Calculated properties

r2SCAN+rVV10 run on CdGaSbTe (#29), temperature: 300 finished: κ_L along c at 300 K (r2SCAN-BTE) = 4.60 W/m·K
DFT (r2SCAN) run on Lu2O6U (#13), temperature: 300 finished: κ_L along c at 300 K (r2SCAN-BTE) = 3.68 W/m·K